1. an O vacancy with 2 N in place of 2 O beside it near the interface of orthorhombic Hf0.5Zr0.5O2(100) on amorphous SiO2, 0.7 Å into the orthorhombic Hf0.5Zr0.5O2 from interface 1: TASK (remark: one site in one model; a metastable level in HSE06; involves a charge at which two N have bonded as N2 or its anion; the defect moves or rebonds away from this site; includes a wider rearrangement of the stack; the same calculation in HSE06 missed its lab check) defect charge transition energy (+5/+4) above the valence band edge of orthorhombic Hf0.5Zr0.5O2 1.15 eV, defect charge transition energy (+3/+2) above the valence band edge of orthorhombic Hf0.5Zr0.5O2 2.90 eV, defect charge transition energy (+2/+1) above the valence band edge of orthorhombic Hf0.5Zr0.5O2 3.83 eV